CdHg2SeTe2 (Cmc21), (010) surface, 7.8 Å film by r2SCAN+D4 (remark: doubtful: it includes the strain energy of another functional's geometry) -> surface energy 0.24 J/m²